DFT results

[r2SCAN ΔSCF on r2SCAN+rVV10 geometries] bare Co(0001), C atom (bonded to 3 H and C) of intact adsorbed BuSH, coverage 1.19 per nm² (remark: not checked against measurements; at best metastable, as a reacted form is lower; the hole is probably overscreened in this small cell): core-level C 1s binding-energy shift (relative to C bonded to 3 H and C in gaseous BuSH, after adding the adsorbate-free surface's work function) = -0.65 eV, final-state (screening) part of the C 1s shift (relative to C bonded to 3 H and C in gaseous BuSH, after adding the adsorbate-free surface's work function) = -1.60 eV
[PBEsol ΔSCF on r2SCAN+rVV10 geometries] bare β-Ga2O3(010), C atom (in C2H5; bonded to 3 H and C) of reacted AlEt3 (split into C4H10Al (on Ga and O) and C2H5 (on Ga)), coverage 0.73 per nm² (remark: not checked against measurements; the surface is metastable, as it has a lower form; other products may be lower): C 1s chemical shift ΔEb against C with 3 H and one C as neighbours in a free triethylaluminium (TEAl) molecule = 0.02 eV
[RPBE ΔSCF on r2SCAN+rVV10 geometries] clean C54-TiSi2(001), C atom (bonded to H, N and 2 C; one of 2 alike) of intact adsorbed SiH3(NiPr2), coverage 0.64 × 10¹⁴ cm⁻² (remark: not checked against measurements; the thin slab distorts; the surface is metastable, as it has a lower form; a bond of the surface opens; the hole is probably overscreened in this small cell; a charge-transfer final state, so the main line may lie higher): core-level C 1s binding-energy shift (relative to C bonded to H, N and 2 C in gaseous SiH3(NiPr2), after adding the adsorbate-free surface's work function) = -1.48 eV
[r2SCAN ΔSCF on r2SCAN+rVV10 geometries] clean (0001)-oriented α-Al2O3 surface, C atom (bonded to 2 H and O, and to O of the surface) of intact adsorbed HCHO, coverage 0.73 × 10¹⁴ cm⁻² (remark: not checked against measurements): C 1s photoelectron binding-energy shift ΔEb, taking C bonded to 2 H and O in gaseous HCHO as zero = -2.33 eV, initial-state contribution to the C 1s core-level shift relative to C bonded to 2 H and O in gaseous HCHO = -0.34 eV, ΔEFS for C 1s relative to C bonded to 2 H and O in gaseous HCHO = -1.99 eV
[r2SCAN ΔSCF on r2SCAN+rVV10 geometries] hydroxylated monoclinic HfO2(-111) surface (2.3 terminal OH/nm², 2.3 bridging OH/nm²), C atom (bonded to 3 H and N; one of 8 alike) of intact adsorbed Sn(NMe2)4, coverage 0.76 × 10¹⁴ cm⁻² (remark: not checked against measurements; at best metastable, as a reacted form is lower): ΔBE(C 1s) relative to C bound to 3 H and N in TDMASn vapor = -0.57 eV, initial-state contribution to ΔEB(C 1s), referenced to the C site with one N and 3 H neighbors in Sn[N(CH3)2]4(g) = 0.28 eV, ΔBE_FS(C 1s) vs. C bonded to 3 H and N in gas-phase Sn(N(CH3)2)4 = -0.85 eV
[HSE06 ΔSCF on r2SCAN+rVV10 geometries] Si(100)-(2×1), with one F on each dimer atom, C atom (in C5H2F6O2; bonded to 3 F and C; C-F 1.33 to 1.36 Å, C-C 1.54 Å) of reacted hexafluoroacetylacetone (enol) (inserted into a surface Si-Si bond), coverage 0.85 per nm² (remark: not checked against measurements; other products may be lower): C 1s core-electron binding energy shift (ΔCEBE) relative to isolated Hhfac (C attached to 3 F and C, bonds to non-H atoms of 1.34, 1.34, 1.34 and 1.52 Å) = -1.30 eV
[HSE06 ΔSCF on r2SCAN+rVV10 geometries] bare w-ZnO(10-10), C atom (in C3H9Si; bonded to 3 H and Si; C-Si 1.88 Å) of reacted SiMe3Cl (split into C3H9Si (on O) and Cl (on Zn)), coverage 0.75 × 10¹⁴ cm⁻² (remark: not checked against measurements; other products may be lower): C 1s binding energy shift relative to C bonded to 3 H and one Si in gas-phase SiMe3Cl = -0.68 eV
[r2SCAN ΔSCF on r2SCAN+rVV10 geometries] α-cristobalite SiO2 (101) with silanol number αOH = 4.9 nm⁻² (single silanols), C atom (in C2H7NOSb; bonded to 3 H and N; C-N 1.46 Å) of the adsorbed product of the step O-Sb(NMe2)2* + H2O → O-Sb(NMe2)(OH)* + HNMe2 (earlier: Sb(NMe2)3 binds at O-H and loses NMe2 as HNMe2), coverage 0.61 × 10¹⁴ cm⁻² (remark: not checked against measurements; the product may have lower forms; less sure, as electrons probably drifted into a level that the hole pulls down): core-level C 1s binding-energy shift (relative to C bonded to 3 H and N in gaseous Sb(NMe2)3) = 0.53 eV, final-state (screening) part of the C 1s shift (relative to C bonded to 3 H and N in gaseous Sb(NMe2)3) = -0.47 eV